r2SCAN+rVV10 with HSE06 band edges + a hydrogenic model with r2SCAN's band mass predicts that a Cl dopant on a Se site in wurtzite CdSe in P6_3mc, #186 (in the growth that favours it most, with chemical potentials relative to the elements of -2.14 eV for Cl and -1.45 eV for Se) (remark: not checked against measurements) has a formation energy with Fermi level at valence band top (charge 0) of 0.61 eV.
r2SCAN with HSE06 band edges predicts that a vanadium dopant on a Si site in sinoite (Si2ON2) (in the growth that favours it most, with chemical potentials relative to the elements of -1.68 eV for V and -1.69 eV for Si) (remark: the defect may not keep this charge in a larger cell; an unsure finite-size correction; not checked against measurements) has a formation energy with Fermi level at valence band top (charge -3) of 18.83 eV.
r2SCAN with HSE06 band edges gives Mo at an interstitial site in rhombohedral AlF3 (in the growth that favours it most, with chemical potentials relative to the elements of 0 eV for Mo) (remark: a lower state may be missing; the defect may not keep this charge in a larger cell; an unsure finite-size correction; not checked against measurements) a formation energy with Fermi level at valence band top (charge +5) of -8.89 eV.
r2SCAN with HSE06 band edges predicts that interstitial Cu in YAG (Y3Al5O12) in Ia-3d (in the growth that favours it most, with chemical potentials relative to the elements of 0 eV for Cu) (remark: a lower state may be missing; an unsure finite-size correction; not checked against measurements) has a formation energy with Fermi level at valence band top (charge +3) of -1.94 eV.
HSE06 predicts that a Ti dopant on a C site in 3C-SiC in F-43m, #216 (with the pure elements as reservoirs) (remark: a lower state may be missing; a hybrid suits this metal reservoir poorly; not checked against measurements) has a formation energy with Fermi level at valence band top (charge +1) of 5.19 eV and a formation energy with Fermi level at valence band top (charge 0) of 7.24 eV.
r2SCAN+rVV10 with HSE06 band edges predicts that interstitial Si in 1T-HfS2 in P-3m1 (in the growth that favours it most, with chemical potentials relative to the elements of 0 eV for Si) (remark: a lower state may be missing; the guest may have taken a host atom's site; not checked against measurements) has a formation energy with Fermi level at valence band top (charge +2) of -1.32 eV and a formation energy with Fermi level in mid gap of 0.54 eV.
r2SCAN+rVV10 with HSE06 band edges predicts that a Ta dopant on a Ge site in α-GeSe in Pnma, #62 (in the growth that favours it most, with chemical potentials relative to the elements of -1.91 eV for Ta and 0 eV for Ge) (remark: not checked against measurements) has a formation energy with Fermi level at valence band top (charge +3) of 1.70 eV, a formation energy with Fermi level at valence band top (charge +2) of 2.09 eV, a formation energy with Fermi level at valence band top (charge +1) of 2.45 eV, a formation energy with Fermi level at valence band top (charge 0) of 3.01 eV, a formation energy with Fermi level at valence band top (charge -1) of 3.97 eV and a formation energy with Fermi level at valence band top (charge -2) of 5.21 eV.
r2SCAN with HSE06 band edges predicts that Si on O's site in HfO2 in Pca21 (on the 4a site with 3 Hf + 1 O neighbours at a mean 2.21 Å, in the growth that favours it most, with chemical potentials relative to the elements of 0 eV for Si and -4.82 eV for O) (remark: not checked against measurements) has a formation energy with Fermi level at valence band top (charge +3) of -4.87 eV, a formation energy with Fermi level at valence band top (charge +2) of -1.82 eV, a formation energy with Fermi level at valence band top (charge +1) of 2.09 eV, a formation energy with Fermi level at valence band top (charge 0) of 6.01 eV, a formation energy with Fermi level at valence band top (charge -1) of 10.65 eV and a formation energy with Fermi level at valence band top (charge -2) of 15.19 eV.